SevenNet-l3i5 (machine-learned potential) predicts that Pb2ZrHfO6 (I4mm, No. 107) has a formation energy of -2.50 eV/atom.
GGA-PBE predicts that Pb2WO5 (C2/m, No. 12) has a formation energy of -1.79 eV/atom.
GGA-PBE gives PdCuIn4 (I422) (remark: doubtful: it includes the strain energy of another functional's geometry) a formation energy of -0.19 eV/atom.
rSCAN predicts that CdZn3O4 (Pm, No. 6) (remark: doubtful: it includes the strain energy of another functional's geometry) has a formation energy of -1.50 eV/atom.
GGA-PBEsol predicts that Ti4AlC2Sb (P-6m2, No. 187) has a formation energy of -0.75 eV/atom.
GGA-PBEsol gives CdZnV2O7 (C2, No. 5) a formation energy of -2.11 eV/atom.
DFT-LDA predicts that CuBiNCl (R3m, No. 160) has a formation energy of -0.02 eV/atom.
r2SCAN meta-GGA gives MgZnO2 (Cm, No. 8) (remark: doubtful: it includes the strain energy of another functional's geometry) a formation energy of -2.30 eV/atom.
SCAN predicts that 4H-ZnS (remark: doubtful: it includes the strain energy of another functional's geometry) has a formation energy of -0.95 eV/atom. As measured, ZnS (phase not stated) has a formation enthalpy of -202.9 kJ/mol, or -1.051 eV/atom (298 K).
GGA-PBEsol gives PbSrSn2O6 (P4/mmm) a formation energy of -1.88 eV/atom.
DFT-LDA gives TaHf5 (P-62m, No. 189) (remark: doubtful: it includes the strain energy of another functional's geometry) a formation energy of 0.12 eV/atom.
DFT-LDA predicts that Co2PBi (P-6m2, No. 187) has a formation energy of -0.09 eV/atom.